DFT-r2SCAN gives Sc6NiRu (space group No. 139) a V/N of 20.6 Å³ per atom.